Computed values

| Compound | Symmetry | System | Method | Remark | Work function [eV] | observed |
|---|---|---|---|---|---|---|
| Ga-III | - | (1 0 1) facet, 9.5 Å film | DFT-LDA | - | 4.18 | Ga (Cmce): work function 4.12 eV (photoelectric) |
| AuCuSn2 | P-3m1 | (10-10) facet, 3.7 Å film | HSE06 hybrid DFT | - | 4.42 | - |
| RuAs3 | P-1 | (0 0 1) facet, 11.6 Å film | r2SCAN meta-GGA | - | 4.91 | - |
| Ti2Ta4Nb | P-1 | (0 1 0) facet, 12.2 Å film | HSE12s | - | 4.02 | - |
| CoPtNi3 | I4mm | (110) surface, 5.5 Å film | HSE06 hybrid DFT | doubtful | 4.61 | - |
| Ti4C2PSe | P-6m2 | (11-20) facet, 6.4 Å film | r2SCAN meta-GGA | - | 4.31 | - |
| Hf2WSi2 | P4/mbm | (1 0 0) facet, 9.9 Å film | MS-PBEl | - | 3.98 | - |
| La2NiAgZn | P21/m | (0 1 0) facet, 6.7 Å film | r2SCAN meta-GGA | - | 3.13 | - |